[PBE] Ti2AlAs (Imm2): lattice constant a = 3.432 Å, lattice constant b = 7.949 Å, lattice constant c = 4.916 Å, density = 4.894 g/cm³, mean distance to the nearest neighbour = 2.608 Å, shortest distance between two atoms = 2.599 Å
[optB88-vdW] TaNbWS6 (Cm): computed band gap = 0.00 eV
[PBE] Y2ScInN4 (I-4m2): lattice constant a = 4.792 Å, lattice constant c = 9.467 Å, density = 6.012 g/cm³, mean distance to the nearest neighbour = 2.331 Å, shortest distance between two atoms = 2.270 Å
[MACE-MPA-0 (machine-learned potential)] SnGeSeTe (R3m): shear modulus (Hill average) = 13.57 GPa, Young's modulus (Hill average) = 35.11 GPa, elastic constant C11 = 64.06 GPa, elastic constant C12 = 20.14 GPa, elastic constant C13 = 22.00 GPa, elastic constant C33 = 26.04 GPa
[r²SCAN] Ta3Ga2 (P4/mbm), point defect Pb_Ga, on 1 of 12 sublattice sites: density of states within about 0.4 eV of the Fermi level = 0.319 states/eV per atom
[r²SCAN] WGeSn (1 0 0) (C2/m), 8.6 Å slab (remark: doubtful: it includes the strain energy of another functional's geometry): surface energy = 1.10 J/m²
[LDA] Ca2TeSe (P4/mmm): elastic Debye temperature = 301.7 K
[WC] SrAlInS4 (Ama2): computed band gap = 2.60 eV